AlBAs2 in Pmm2 | rev-vdW-DF2 | me*: 0.40 m_0
OICl in R-3 | PBEsol | me*: 0.68 m_0
WO3 in P4/nmm, +2.25% uniaxial strain along [001] | PBEsol (remark: doubtful) | me*: 0.24 m_0 [experiment: unstrained WO3 (P21/c): electron mass 0.9 m_e (298 K, approximate value)]
SnWO5 in I4mm | r²SCAN+rVV10 | me*: 1.34 m_0
PbGe4Se3Te2 in R3m, +1.2% biaxial strain in the (0001) plane | r²SCAN | me*: 0.24 m_0
Mg2PCl in R3m | RPBE | me*: 0.23 m_0
MgGeSn2N4 in C2, +4.5% shear strain between [001] and [010] | PBE (remark: doubtful) | me*: 0.46 m_0
Na2NiF6 in Fm-3m | r²SCAN | me*: 1.95 m_0